Computed values

## RuCoNi2Si8 in Cm, +3% uniaxial strain along [100]
DFT-PBEsol results
mean atomic volume: 13.4 Å3/atom

## monoclinic RuPdCo2Ge4 in Pm, no. 6
DFT-PBE results
mean atomic volume: 14.6 Å3/atom

## cubic Mn3Sb4O6F6 in I-43m, no. 217
PBE+U results
mean atomic volume: 16.4 Å3/atom

## tetragonal Ni3Cu3Al2 in P-4m2, no. 115, -0.5% equibiaxial strain in (110)
EAM (force field) results
mean atomic volume: 12.6 Å3/atom

## tetragonal Sr2NbZrO6 in P4/mmm, no. 123, pressure: 12 GPa
PET-OMat-S (machine-learned potential) results
mean atomic volume: 13.2 Å3/atom

## monoclinic Ga2AlBN4 in Pm, no. 6
SevenNet-0 (machine-learned potential) results
mean atomic volume: 9.8 Å3/atom

## orthorhombic Ca4Cr2O7 in Cmce, no. 64
PBE+U results
mean atomic volume: 13.0 Å3/atom

## monoclinic Ti3SiO8 in P2/m, no. 10, -3.6% equibiaxial strain in (001)
PET-OMat-S (machine-learned potential) results
mean atomic volume: 9.7 Å3/atom

## orthorhombic PtNiS2 in Pmmm, no. 47, +1.5% equibiaxial strain in (001)
DFT-PBE results
mean atomic volume: 17.9 Å3/atom

## In3P2As in P3m1
GFN1-xTB (tight binding) results
mean atomic volume: 27.0 Å3/atom

## tetragonal YAgOSe in I4_1md, no. 109
SevenNet-0 (machine-learned potential) results
mean atomic volume: 19.5 Å3/atom

## trigonal Cd4As2S in P3m1, no. 156
SevenNet-0 (machine-learned potential) results
mean atomic volume: 30.7 Å3/atom